Computed values

[RPBE] Al3Sc (L12, Cu3Au structure type), Σ5 (210)[001] symmetric tilt GB, Co on Al site, solute coverage of one atom per 1.12 nm² (remark: not checked against measurements): E_seg at the most stable segregation site, relative to a substitutional site in bulk Al3Sc (negative if bound) = -0.95 eV
[harmonic transition-state theory on rev-vdW-DF2] splitting of CH3C(CH)O* into co-products CH3CO* and CH* on the (0001) face of ruthenium (remark: this method missed its lab check on barriers): log10 of the forward rate constant in s⁻¹ at 200 °C = 8.1, log10 of the forward rate constant in s⁻¹ at 300 °C = 8.8, log10 of the forward rate constant in s⁻¹ at 400 °C = 9.3, log10 of the reverse rate constant in s⁻¹ at 300 °C, per site at unit coverages = 5.7
[transition-state theory on ωB97M-V//r2SCAN+rVV10] hydroxylated monoclinic ZrO2 (-111) surface with a bridging OH density of 4.5 nm⁻², bis(ethylcyclopentadienyl)ruthenium adsorbed, 1.33 nm² periodic slab model (remark: not checked against measurements): Arrhenius activation energy of molecular desorption at 250 °C = 1.07 eV, log10(k_des/s⁻¹) for molecular desorption at 150 °C = 5.0, log10(k_des/s⁻¹) for molecular desorption at 250 °C = 7.4, log10(k_des/s⁻¹) for molecular desorption at 350 °C = 9.1, log10(k_des/s⁻¹) for molecular desorption at 450 °C = 10.3
[HSE06 hybrid DFT] 3C-silicon carbide, erbium substitutional on silicon (Er_Si) (remark: not checked against measurements; 4f levels left out): (1+/0) charge transition level above the VBM = 0.32 eV, (1+/0) charge transition level below the CBM = 1.90 eV, (0/1-) charge transition level above the VBM = 0.88 eV, (0/1-) charge transition level below the CBM = 1.34 eV [experimental value: SiC (6H, P63mc): defect level above the valence band = 0.78 eV (for Er, donor, DLTS)]
[ωB97M-V//PBE0-D3(BJ)] the gas-phase reaction HfCp2Cl2 → HfCp2Cl + Cl (remark: not checked against measurements): ΔH_rxn at 298 K = 452.6 kJ mol⁻¹
[r2SCAN + a Boltzmann size-effect model] half-Heusler MgNiBi in F-43m, (001) surface orientation, in-plane transport direction orthogonal to [110], no grain boundaries, purely diffuse surface scattering (remark: not checked against measurements; its bulk resistivity comes from a calculation that missed its lab check): square-wire resistivity at 295 K and 5 nm linewidth = 33.7 micro-ohm cm, square-wire resistivity at 295 K and 10 nm linewidth = 21.4 micro-ohm cm, square-wire resistivity at 295 K and 20 nm linewidth = 15.3 micro-ohm cm
[r2SCAN meta-GGA] amorphous InGaZnO4 with a low mass density of 5.53 g cm⁻³, O atom (bonded to 1 In, 1 Ga and 1 Zn; 3.48 Å from the defect) at an O vacancy (charge +2; the missing O was bonded to 2 In and 1 Zn; nearest metals Zn at 2.8 Å, In at 2.9 Å, Zn at 3.2 Å, In at 3.3 Å and Ga at 3.6 Å) (remark: not checked against measurements; a learned potential made the glass; without the cell's charged background, about 0.2 eV higher per unit of positive charge; with the core hole its sign may differ): initial-state O 1s core-level shift (CLS) from the mean O binding energy in the defect-free film = -0.11 eV, O 1s BE shift (initial state only, same atom, defective minus pristine) = -0.02 eV
[r2SCAN meta-GGA] monoclinic HfO2 in P21/c, N on O's site, in its lowest form at each charge (remark: the supercell may bias an open shell's anisotropy; not checked against measurements): algebraically smallest eigenvalue of Pij, the elastic dipole tensor, in the +2 charge state with EF at the valence-band edge (positive if the crystal expands) = 0.0 eV, intermediate principal value of the force dipole tensor (elastic dipole, positive for dilation of the crystal) in the +2 charge state, EF at the valence band top = 4.9 eV, largest eigenvalue of the defect force-dipole tensor at charge +2, with the Fermi level at the valence band edge (positive when the defect expands the lattice) = 9.7 eV
[r2SCAN on r2SCAN+rVV10 geometries] SiOCN glass (H atomic fraction 11%, model stoichiometry Si40O40N18C10H14), one triplet O2 molecule, bottleneck in one amorphous cell, ringed by 7 Si, 2 N and 5 O atoms, centred 1.73 Å from the closest atom of the unperturbed matrix, shortest contact d(O–O) = 2.37 Å (remark: not checked against measurements; the glass is a bond-switching model; the search can miss sites where the gas takes an electron or reacts): energy barrier for permeation from the gas phase to the highest saddle point on the most favourable path through the glass = 1.83 eV, diffusion activation energy ED (maximum along the most favourable pathway through the glass, measured from the most stable site) = 1.93 eV
[r2SCAN meta-GGA] silicon (Si), nitrogen–nitrogen defect pair (N_i–N_i), charge 0, C2h symmetry, local vibrational mode: the 4th highest of 8, shared by the defect's N and N: change in harmonic vibrational wavenumber upon ¹⁵N labeling of both ¹⁴N atoms in the defect = -17.5 1/cm
[DLPNO-CCSD(T)/CBS//B3LYP-D4 plus ωB97M-V/SMD solvation with no outer waters] the aqueous equilibrium [Zn(H2O)6]²⁺ + C2H3N3 ⇌ [Zn(C2H3N3)(H2O)5]²⁺ + H2O, ligand, in any protonation state: 1,2,3-triazole (remark: the same calculation in ωB97M-V/SMD missed its lab check; the method's mean absolute error on like measurements is 9.5 log units): log K for binding at 25 °C = 0.1
[LAK on r2SCAN geometries] amorphous ternary oxide containing indium and gallium in a mole ratio of 1 to 2, In atom (neighbours O at 2.09, 2.18, 2.20 and 2.42 Å; nearest metal Ga at 3.09 Å; 2.07 Å from the defect) with the most spin in its sphere at an O vacancy (charge +1; the missing O was bonded to 1 In and 2 Ga; nearest metals In at 2.1 Å, Ga at 2.3 Å, Ga at 2.4 Å, In at 3.1 Å and Ga at 3.5 Å) (remark: a learned potential made the glass; this form is never the stable one in HSE06): site-projected s spin magnetisation (PAW sphere) = 0.208 electrons, p-projected spin density integrated over the atomic PAW sphere = 0.089 electrons, nd↑ − nd↓ in the atom's PAW sphere = -0.005 electrons
[B2GP-PLYP-D3(BJ)//ωB97X-D3(BJ)] the gas-phase dissociative electron attachment e⁻ + Zr(OMe) → Zr + OCH3⁻ (remark: not checked against measurements; spin-contaminated; an atom's spin-orbit lowering may be too small): thermochemical reaction threshold ΔE(0 K) = 3.33 eV
[PBE0-D3(BJ)/SMD//B3LYP-D4] Ge-N scission by H3PO4 at an oxidized Ge nitride surface (aqueous, cluster model Ge(OH)3-NH2), 3 additional explicit water molecules, 1 M etchant, associative mechanism (remark: this method missed its lab check): Gibbs free energy of association of the separated reactants into the reactant complex at 25 °C = -14.7 kJ mol⁻¹, free energy of the Ge–O bond-forming transition state TS1 relative to the isolated reactants at 25 °C = -0.5 kJ mol⁻¹, G_rel of the intermediate (adduct, 25 °C, separated reactants as reference) = -40.6 kJ mol⁻¹, ΔG(isolated reactants → transition state 2) for cleavage of the Ge–N bond at 25 °C = 1.2 kJ mol⁻¹, Gibbs energy ΔG of the post-reactive complex relative to the reactants at infinite separation (25 °C) = -51.2 kJ mol⁻¹
[r2SCAN on HSE06 geometries] cubic diamond (carbon), substitutional magnesium (Mg_C), charge 0, spin 1, about C3v symmetry, nucleus: C with 4 C at 1.53 to 1.55 Å, 2.3 Å from the atom with the most spin, mean of 9 alike (remark: in a test radical the isotropic part was over 25% off the all-electron value): isotropic ¹³C hyperfine coupling constant = 14.3 MHz, dipolar ¹³C hyperfine coupling constant T (A∥ = a_iso + 2T) = 2.59 MHz
[harmonic transition-state theory on r2SCAN+rVV10//rev-vdW-DF2] reaction Al(CH3)2* + CuI* → Al(CH3)2I* + Cu* on Cu(111) (remark: the same calculation in rev-vdW-DF2 missed its lab check on barriers; the saddle is only one stage's, and another may be higher; DFT didn't follow the whole path): log₁₀(k1/s⁻¹), forward step, per site with θ = 1 for each adsorbed reactant, T = 200 °C = 10.3, log₁₀(k1/s⁻¹), forward step, per site with θ = 1 for each adsorbed reactant, T = 300 °C = 10.5, log₁₀(k1/s⁻¹), forward step, per site with θ = 1 for each adsorbed reactant, T = 400 °C = 10.5, log10 of the reverse rate constant in s⁻¹ at 300 °C, per site at unit coverages = 11.2